Calculated properties

With PET-OMat-S (machine-learned potential), we obtain for Hg3Zn3S4Te2 in P3m1 a shear modulus (Hill average) of 14.61 GPa, a Young's modulus (Hill average) of 39.67 GPa, an elastic constant C11 of 61.09 GPa, an elastic constant C12 of 34.58 GPa, an elastic constant C13 of 34.27 GPa and an elastic constant C33 of 97.18 GPa. With PET-OMat-S (machine-learned potential), we obtain for LaY2ScP4 in Imma (Imma order with 62% unlike pairs) a shear modulus (Hill average) of 49.90 GPa, a Young's modulus (Hill average) of 123.9 GPa, a highest zone-centre vibration of the computed cell of 316.5 cm⁻¹, an energy relative to the P2/m order of 10.86 meV/atom, a Poisson's ratio (Hill average) of 0.242 and a longitudinal speed of sound in a polycrystal of 5.803 km/s.